Computed values

Q: What does HSE06 ΔSCF on r2SCAN+rVV10 geometries give for an N atom (bonded to 2 N) of intact adsorbed benzotriazole on dried amorphous SiO2 substrate with exposed, strained silicon sites and 1.4 × 10¹⁴ free OH groups per cm² (adsorbed at an areal density of 0.69/nm²) (remark: its lab check passed, but had no case like this; one small patch, and a learned potential made the glass; the surface is metastable, as it has a lower form; less sure, as electrons probably drifted into a level that the hole pulls down)?
A: The N 1s XPS binding energy referred to the vacuum level of the surface before adsorption and calibrated to a single measured peak is 408.06 eV.

Q: What does r2SCAN ΔSCF on r2SCAN+rVV10 geometries give for a surface N atom (bonded to 2 Si, and to Si of the adsorbate; 1.4 Å below the adsorbate-free surface's top heavy atom) beside the adsorbed product of the step N-H* + N-SiH3* → (N)2SiH2* + H2 (earlier: SiH3(NiPr2) binds at N-H and loses NiPr2 as HNiPr2) on β-Si3N4(0001) with 6.0 NH2 and 6.0 NH per nm² (coverage 0.67 per nm²) (remark: its lab check passed, but had no case like this; the product may have lower forms)?
A: The N 1s XPS binding energy referred to the vacuum level of the surface before adsorption and calibrated to a single measured peak is 400.81 eV, the nitrogen 1s core-electron binding energy shift (ΔCEBE) from the same level in the substrate is 0.39 eV, the initial-state contribution to the substrate-referenced nitrogen 1s binding-energy shift is 0.26 eV and the relaxation contribution to the N 1s chemical shift with respect to the substrate peak is 0.13 eV.